According to vdW-DF, In2AlSn3Ba6 (Cm, #8) has a DOS near EF (about ±0.4 eV) of 0.504 states/eV per atom.
At the PBEsol level, Zn4Ag5Au2 (C2/m, #12) shows a DOS near EF (about ±0.4 eV) of 0.231 states/eV per atom.
At the BEEF-vdW level, Zn substituting for Ga in L12 Fe3Ga (Pm-3m) (1 in 8) shows a DOS near EF (about ±0.4 eV) of 0.639 states/eV per atom, a spin polarization ratio near the Fermi energy of -43.81 %, a total magnetic moment per cell of 56.58 Bohr magnetons and a largest on-site spin moment of 2.426 Bohr magnetons.
At the PBEsol level, In2CaBa2Sb4 (C2/m, #12) shows a formation energy from the elements of -0.75 eV atom⁻¹.
According to HSE06, substitutional F on the O site (4-fold site) in MoNa4N2O2 (P-1, #2) (on 1 of 8 sublattice sites) has a calculated widest DOS gap near the Fermi level EF of 1.616 eV, a calculated gap between the highest occupied and lowest unoccupied levels of 1.616 eV and a total magnetic moment per cell of 1 Bohr magnetons.
According to PBEsol, the (010) facet of VTi2N3 (P21/m, #11) (4.4 Å thick layer) has a mean NN distance of 1.993 angstrom, an extent of the slab's atomic coordinates along the surface normal of 2.912 angstrom and a min. internuclear distance of 1.931 angstrom.
According to PET-OMAD-S (machine-learned potential), the (110) surface of PtZnIn (F-43m) (10.9 Å film) has a surface energy σ of 0.95 J/m².
According to r2SCAN, the (110) surface of SrMg2Au (Cmcm) (8.2 Å film) has a surface energy σ of 0.82 J/m².
At the HSE06 level, C substituting for As (site 1 of 3) in AgSn2As3 (Cc) (1 in 18) shows a calculated gap between the highest occupied and lowest unoccupied levels of 0.000 eV.
At the r2SCAN level, the neutral Pd vacancy in PdTiGe (F-43m, #216) (48-atom supercell) shows an average nearest-neighbor outward relaxation at the defect site of -0.165 angstrom and a displacement d_max of the most displaced host atom of 0.246 angstrom.
At the PBEsol level, the (100) facet of Co2PrSi2 (I4/mmm, #139) (3.9 Å thick layer) shows a total magnetic moment per atom of 0.18 Bohr magnetons per atom.
According to r2SCAN, Fe2Sr2OSe2F2 (I4/mmm, #139) has a total magnetic moment per atom of 0.89 Bohr magnetons per atom.
According to r2SCAN, substitutional Zn on the Pt site (site 1 of 3) in CuPt4La2Si3 (C222, #21) (on 1 of 12 sublattice sites) has a lattice parameter a of 6.065 angstrom, a b-axis length of 6.028 angstrom, a cell parameter along the c axis of 9.992 angstrom, a ⟨d⟩ from the doped site to its 4 NNs of 2.528 angstrom and a lattice volume change on a per-atom basis of -0.021 %.
According to r2SCAN+rVV10, a sheet of Pt2SSe2Te (P21, #4) (3 ML) has a mean NN distance of 2.380 angstrom, a distance between the outermost atomic planes of 10.53 angstrom and an average layer spacing d_avg of 4.336 angstrom.
At the HSE06 level, Mo substituting for Ta in KLa2TaO6 (R3) (1 in 4) shows a calculated widest DOS gap near the Fermi level EF of 2.285 eV, a calculated gap between the highest occupied and lowest unoccupied levels of 1.827 eV, a total magnetic moment per cell of 1 Bohr magnetons and a largest on-site spin moment of 0.586 Bohr magnetons.
At the vdW-DF3-opt2 level, the (100) surface of NbVC (Pnma) (15.7 Å film) shows a DOS near EF (about ±0.2 eV) of 0.655 states/eV per atom.